Calculated properties

According to RPBE//rev-vdW-DF2, the reaction MoO2Br2* + Si* → MoO2Br* + SiBr* on Si-terminated tetragonal MoSi2(112) precovered with 12.1 O per nm² (1.24 nm² of surface per periodic cell) (remark: the surface itself rearranges; the layer rearranges into a higher form than its reference, and a lower one may exist; it may split as it lands; the layer has a lower arrangement that the search missed; the barrier may be too high, as the path starts above the reactants' lowest state; the saddle has no imaginary mode on a rigid slab; may include a further rebuilding of the surface) has an activation barrier from the separately adsorbed reactants of 4.05 eV. According to r2SCAN+rVV10 + harmonic transition-state theory on rescaled r2SCAN geometries and vibrations, O interstitial migration in WC (tungsten carbide) (P6̄m2, no. 187) (along [001], the fastest diffusion direction) (remark: not checked against measurements; a lower path may have been missed; most of the impurity would be trapped at vacancies, so a measured diffusivity would be lower) has a log10 of the diffusivity in m²/s (100 °C) of -44.3, a log10 of the diffusivity in m²/s (400 °C) of -27.0, a log10 of the diffusivity in m²/s (800 °C) of -18.9, an activation energy of diffusion (Arrhenius slope at 400 °C) of 2.89 eV and a log10 of the diffusion prefactor D0 in m²/s (400 °C) of -5.3. According to DFT (r2SCAN), Ru on the Y site (Ru_Y) in yttrium aluminum garnet (YAG) (remark: this charge state isn't settled) has a distance from the Ru atom to its nearest neighbour, O (charge +3) of 2.04 Å and a displacement of the Ru atom from the lattice site (charge +3) of 0.26 Å. At the PBEsol on rescaled r2SCAN geometries level, a substrate-free layer, 1.76 nm thick, parallel to the (111) plane of Rh (rhodium) (Fm3̄m, no. 225) (8 monolayers, 300 K, transport along [101̄]) (remark: not checked against measurements; the relaxation wasn't fully converged; functionals differ widely on its moments) shows a ballistic conductance per width of 40.8 G₀/nm, a ballistic conductance per cross-sectional area of 1.81 ×10¹⁵ S/m², a ratio to the bulk's ballistic conductance per area of 0.778 and a ratio to the bulk's conductivity (at the same constant relaxation time) of 0.642. According to CCSD(T)//ωB97X-D3(BJ), the gas-phase dissociation SiH3(OPh) → SiH2(OPh) + H (remark: not checked against measurements) has a bond dissociation energy at 0 K of 3.95 eV. At the LAK on r2SCAN geometries level, a Ga atom (bonded to 5 O; 3.48 Å from the defect) at an O vacancy holding one H (charge -1; as H on metal; the missing O was bonded to 3 Ga; nearest metals Ga at 1.1 Å, Ga at 1.6 Å, Ga at 2.5 Å, Ga at 3.1 Å and Ga at 3.4 Å) in amorphous Ga₂O₃ (remark: such values missed their lab check; a learned potential made the glass; metals trap two of the electrons, and in HSE06 such forms are almost never as stable as charge +1) shows a quadrupole coupling C_Q of ⁷¹Ga of 13.9 MHz. At the ωB97X-D3(BJ) level, gaseous C2F5⁻ (singlet, anion of: pentafluoroethyl radical) shows a zero-point energy of 0.609 eV, a lowest harmonic wavenumber of 97 cm-1 and a highest harmonic wavenumber of 1269 cm-1. According to r2SCAN+rVV10, dicobalt hexacarbonyl tert-butylacetylene adsorbed on TiN(111), with a full layer of O in the places of the next N (adsorbed as the whole molecule, 0.68 per square nanometre) (remark: an idealized termination) has a shortest nonbonded distance from adsorbate H to surface Ti of 3.02 Å, a largest change in Co-Co bond length on adsorption of 0.014 Å and a largest change in Co-C bond length on adsorption of -0.014 Å. At the PBEsol ΔSCF on r2SCAN+rVV10 geometries level, a surface W atom (bonded to 10 W, and to N of the adsorbate; 0.1 Å above the adsorbate-free surface's top heavy atom) beside intact adsorbed pyrrole on clean W(110) surface (adsorbed at an areal density of 0.88/nm²) (remark: its lab check passed, but had no case like this) shows a core-level W 4f7/2 binding energy (from the Fermi level, calibrated to one measured line) of 31.43 eV and a core-level W 4f7/2 binding-energy shift (relative to the substrate's own line) of 0.04 eV. According to ωB97M-V//ωB97X-D3(BJ), gaseous InMe2F (name: fluorodimethylindium) has a change in the cation's energy on relaxing from the neutral's geometry of -0.86 eV. At the transition-state theory on HSE06-D3(BJ)//r2SCAN+rVV10 level, the reaction O-H* + TaCl5 → O-TaCl4* + HCl on methylated a-SiO₂ (SiOCH model) with 2.8 Si-CH₃ and 1.4 OH per nm² (10 Pa gas pressure, 1.45 nm² cell) (remark: r2SCAN+rVV10 missed its lab check on sticking probabilities; one patch of a glass that a learned potential made; the slab may have a lower form) shows a log10 of the net rate per site in s⁻¹, ignoring competing reactions (150 °C) of 4.0, a log10 of the net rate per site in s⁻¹, ignoring competing reactions (250 °C) of 3.5, a log10 of the net rate per site in s⁻¹, ignoring competing reactions (350 °C) of 2.9 and a log10 of the net rate per site in s⁻¹, ignoring competing reactions (450 °C) of 2.4. At the r2SCAN-D4//PBE0-D3(BJ) level, the gas-phase reaction B(NMe2)(OiPr)2 → B(NMe2)(OiPr) + OiPr (remark: not checked against measurements) shows a bond dissociation enthalpy at 298 K of 499.6 kJ/mol. At the DFT (r2SCAN) level, wurtzite GaN in which Be replaces 8.33% of the cations and O replaces 8.33% of the anions (fully relaxed, single Ga₄₄Be₄N₄₄O₄ SQS) (remark: not checked against measurements) shows an electromechanical coupling kt² of 2.4 %. According to DFT (r2SCAN), a pair made of Al on the Zr site and the H interstitial (Al_Zr–Hᵢ) in ordered Hf₀.₅Zr₀.₅O₂ (Pc, no. 7) (polar orthorhombic phase, alternating Hf/Zr (001) layers, charge state -2) has a Bader charge of O (one atom 2.6 Å from the defect's centre) of -1.42 e, a Bader charge of Zr (one atom 2.8 Å from the defect's centre) of 2.66 e, a Bader charge of O (one atom 3.1 Å from the defect's centre, the lower in value of 2 sorts there) of -1.42 e, a Bader charge of O (one atom 3.1 Å from the defect's centre, the higher in value of 2 sorts there) of -1.33 e, a Bader charge of O (mean over 2 atoms 3.3 Å from the defect's centre) of -1.36 e and a Bader charge of O (one atom 3.4 Å from the defect's centre) of -1.39 e. According to DFT-PBEsol, MoP (molybdenum phosphide) (P6̄m2, no. 187) (structure type WC, tensile axis ∥ [21̄1̄0], other σij = 0) has a true tensile stress (at 15% tensile strain) of 22.5 GPa and a true tensile stress (at 17.5% tensile strain) of 22.0 GPa. According to DD-r2SCAN, Mn on the Ga site (Mn_Ga) in cubic gallium arsenide (lowest formation energy configuration for each q) has a relaxation volume (charge -1, Fermi level at the valence band top) of 4.4 Å³, a relaxation volume (charge -1, Fermi level at the conduction band bottom) of -13.8 Å³, a slope of the formation energy with tensile biaxial strain in the (001) plane (charge -1, Fermi level at the valence band top) of -23 meV/% and a slope of the formation energy with tensile strain under uniaxial stress along [110] (charge -1, Fermi level at the valence band top) of -11 meV/%.